With DFT (LDA), we obtain for a Hf_Zn center in Te1 Zn1 (25% Hf doping) (remark: doubtful: the moment doesn't fit the electron count, so bands are partly filled on this k-mesh) a net spin magnetic moment per cell of 0.925 μB and a largest local magnetic moment (spin contribution) of 0.551 μB.